DFT results

- Ta2P2SO (P-1): MACE-MPA-0 (machine-learned potential) shear modulus (Hill average) 45.77 GPa, Young's modulus (Hill average) 123.4 GPa, Poisson's ratio (Hill average) 0.348, longitudinal speed of sound in a polycrystal 4.807 km/s, transverse speed of sound in a polycrystal 2.320 km/s, elastic Debye temperature 312.3 K
- Sr2PtHg (R3m): PET-MAD-S 1.6 (machine-learned potential) shear modulus (Hill average) 11.51 GPa, Young's modulus (Hill average) 31.03 GPa, elastic constant C11 67.96 GPa, elastic constant C12 52.05 GPa, elastic constant C13 14.04 GPa, elastic constant C33 39.78 GPa